Calculated properties

NV⁻ in 3C-SiC with side Sn and back Ge at (+2, +2, 0)% strain
functional: PBE spin-spin tensor
axial ZFS parameter: 1568 MHz
transverse zero-field splitting E: 46.6 MHz